Simulation summary

According to r2SCAN+rVV10, monoclinic Ir1 Te4 Ti1 (space group P2/m, #10) has a volume of 26.8 Å³/atom.

At the r2SCAN meta-GGA level, tetragonal Hf1 Pd8 (space group I4/mmm, #139) shows a resistivity times mean free path along worst axis of 10.5 ×10⁻¹⁶ Ω m².

At the r2SCAN meta-GGA level, Sc4Ni2Ga5 (space group P2/m) shows an energy of formation of -0.59 eV/atom.

According to r2SCAN meta-GGA, tetragonal Ge1 Pt5 Sb1 (space group P4/mmm, #123) has an elastic constant (C11) of 262 GPa, an elastic constant (C12) of 203 GPa, an elastic constant (C13) of 167 GPa, an elastic constant (C33) of 244 GPa, an elastic constant (C44) of 6.1 GPa and an elastic constant (C66) of 93.2 GPa.